First-principles data

DFT-r2SCAN gives Sc2CuZn3 in Pmm2 a spectral reflectance R(λ) at 450 nm of 44 %, a spectral reflectance R(λ) at 550 nm of 50 %, a spectral reflectance R(λ) at 633 nm of 64 % and a spectral reflectance R(λ) at 650 nm of 65 %. DFT-r2SCAN predicts that In2LuLiF6 in Fm-3m, #225 has a theoretical band gap E_g of 3.41 eV.